Computed values

| Crystal | Symmetry | System | Method | Work function φ [eV] |
|---|---|---|---|---|
| (1 1 0)-oriented ordered Mg₀.₅Zn₀.₅Pd surface | No. 123 | 4.2-Å-thick slab | LDA | 4.21 |
| (1 0 0)-oriented SiTaV surface | No. 129 | 12.3-Å-thick slab | HSE06 | 4.29 |
| (11-20)-oriented LaRhSr₂ surface | No. 160 | 10.4-Å-thick slab | PBEsol | 2.55 |
| (10-10)-oriented AlCo₄W surface | No. 164 | 4.0-Å-thick slab | PBEsol | 4.47 |
| (10-10)-oriented Ge₃La₂Zn₆ surface | No. 189 | 6.6-Å-thick slab | PBEsol | 3.31 |
| (0 1 0)-oriented GaLa₂NiSi₂ surface | No. 44 | 8.4-Å-thick slab | rMS-RPBEl | 2.99 |
| Zr4TiZn | P4/mmm | (110) surface, 6.5 Å film | r2SCAN | 3.91 |
| (1 1 0)-oriented Cu₂ScY surface | No. 123 | 4.7-Å-thick slab | LDA | 2.63 |
| (1 0 0)-oriented GeIr₂LaP surface | No. 129 | 6.2-Å-thick slab | HSE06 | 4.00 |
| ScGe | Pnma | (001) surface, 8.1 Å film | PBEsol | 3.82 |
| NbMoS4 | - | Al substituting for Mo in a sheet, under +4% of biaxial strain in its plane, 25% Al | optB86b-vdW | 6.19 |
| (1 1 1)-oriented GaTi₃ surface | No. 221 | 9.2-Å-thick slab | r2SCAN | 4.29 |